DFT results

Task: estimate the r2SCAN on HSE06 geometries result for a pair made of Li at the Al position and H at an interstitial site (Li_Al–H_i) in 2H-aluminium nitride (charge 0, spin 1/2, about Cs symmetry, nucleus: Al with 4 N at 1.87 to 1.89 Å, 1.89 Å from the atom with the most spin, mean of 2 alike) (remark: the isotropic part lacks core polarization).
Answer: isotropic ²⁷Al HFCC -27.0 MHz and ²⁷Al anisotropic hyperfine constant b (A∥ = a + 2b) 0.76 MHz